Calculated properties

r2SCAN+rVV10 run on Ga4BiAs3(331) (P-43m) finished: surface energy = 0.81 J/m2
DFT-r2SCAN run on MgMo3S4 (P1) finished: E_form = -0.98 eV/atom
DFT-HSE06 run on PbGa7O9F7 (P2) finished: calculated band gap E_g = 3.17 eV
DFT-r2SCAN run on TaNi4Be(001) (I4/mmm), no spin finished: surface energy = 2.60 J/m2
DFT-r2SCAN run on cubic ZrAl3 finished: bulk modulus K = 111 GPa
r2SCAN+rVV10 run on MgCoGa4 (Pmma) finished: crystallographic density D_x = 6.42 g/cm^3, E_hull (compound itself excluded from the hull) = 16 meV/atom, cohesive energy (E_coh) = 3.33 eV/atom, DOS at the Fermi level = 0.20 per eV per atom
r2SCAN+rVV10 run on MoTe2O7 (P-1) finished: crystallographic density D_x = 5.54 g/cm^3, E_hull (compound itself excluded from the hull) = 15 meV/atom, cohesive energy (E_coh) = 4.59 eV/atom
r2SCAN+rVV10 run on CuGe6Te7(12-35) (R3) finished: surface energy = 0.39 J/m2
DFT-r2SCAN run on CaRhO3 (Pbam) (remark: the magnetic order is undecided) finished: maximum local magnetic moment = 0.58 Bohr magnetons, saturation magnetization = 0.21 T, magnitude of the spin polarisation P at the Fermi energy = 99 %, energy of the lowest non-ferromagnetic order relative to the ferromagnetic state = 4 meV per magnetic atom
r2SCAN+rVV10 run on Ta2SiTe4 (P-1) finished: modulus of rigidity (G) = 28 GPa, elastic modulus (E) = 70 GPa
r2SCAN+rVV10 run on Zr3Te7 (Pmmn) finished: crystallographic density D_x = 6.13 g/cm^3, E_hull (compound itself excluded from the hull) = 34 meV/atom, cohesive energy (E_coh) = 4.48 eV/atom, DOS at the Fermi level = 0.04 per eV per atom
DFT-r2SCAN run on Zr4Nb4Si8Sb4Se3S (P4mm) finished: bulk modulus K = 119 GPa
DFT-r2SCAN run on Sr23HgSi8O40 (P4) finished: net magnetic moment μ = 0.00 Bohr magnetons per atom
DFT-r2SCAN run on CaZrP2 (I41/amd), (100) surface finished: ΔE_F* (r2SCAN) = -0.86 eV
DFT-HSE06 run on La7Ti8Sb8AsO48 (P3) finished: crystallographic density D_x = 5.40 g/cm^3, E_hull (compound itself excluded from the hull) = 31 meV/atom
band alignment in G0W0 (on r2SCAN's bands) run on KNaAl2Te2Se2 (C2/c), (11-1) surface, against: water (remark: about 0.6 eV more on a face of like energy; a learned potential puts a cut that couldn't be used 0.15 J/m² lower) finished: ionization energy (G0W0) = 5.91 eV, electron affinity χ at the G_0W_0 level = 2.16 eV, hole driving force for water oxidation (G0W0, pH 7) = 0.65 eV, lesser of the water reduction and oxidation margins at pH 7 from G_0W_0 band edges of the most stable face = 0.65 eV
DFT-r2SCAN run on Eu6ClF13 (P21/m) finished: atomic volume = 14.9 Å³ per atom
DFT-r2SCAN run on aragonite-type BaCO3 finished: net magnetic moment μ = 0.00 Bohr magnetons per atom
DFT-r2SCAN run on Sc3Co2Si3 (Cmcm) (remark: the magnetic order is undecided) finished: maximum local magnetic moment = 0.87 Bohr magnetons, saturation magnetization = 0.00 T, magnitude of the spin polarisation P at the Fermi energy = 0.00 %, energy of the lowest non-ferromagnetic order relative to the ferromagnetic state = -4 meV per magnetic atom
r2SCAN+rVV10 run on scheelite-type BaWO4 finished: E_form = -2.90 eV/atom; vs experiment: formation enthalpy -407.7 kcal/mol (298 K)
DFT-r2SCAN run on Fe5Pd7 (C2/m) finished: atomic volume = 14.0 Å³ per atom
r2SCAN+U run on Ca8La8MnFe8Ta7O48 (P1) finished: E_form = -3.11 eV/atom
DFT-r2SCAN run on Ca6Sn2O (Fm-3m), neutral Ca vacancy, Ca-rich finished: formation energy E_f = 1.27 eV
RPA, on RPBE's structures run on Au2AlGe3As(001) (Pmma), sites: 1 finished: E_ads^RPA(OH) = 1.16 eV
DFT-HSE06 run on SrCa2WO6 (R3) finished: calculated band gap E_g = 4.82 eV
DFT-r2SCAN run on ThAuH (Cmcm), (101) surface finished: surface energy = 1.24 J/m2
r2SCAN+rVV10 run on yellow InCl finished: E_form = -1.01 eV/atom; vs experiment: formation enthalpy -186.2 kJ/mol (cubic, 298 K)
r2SCAN+D4 run on V6MoSe14 (R3) finished: atomic volume = 20.7 Å³ per atom
B3LYP run on Sr2HgTiV2O10 (P-1) finished: calculated min. direct gap = 4.43 eV, crystallographic density D_x = 4.85 g/cm^3, E_hull (compound itself excluded from the hull) = 41 meV/atom
r2SCAN+rVV10 run on Cs2SnI6 (Fm-3m) finished: modulus of rigidity (G) = 7 GPa, elastic modulus (E) = 19 GPa
DFT-r2SCAN run on OsTeSe (P213), (111) surface (remark: may be polar) finished: surface energy = 1.41 J/m2
rev-vdW-DF2 run on Sb3AsI12Br8Cl24 (P-1) finished: crystallographic density D_x = 3.67 g/cm^3, E_hull (compound itself excluded from the hull) = 35 meV/atom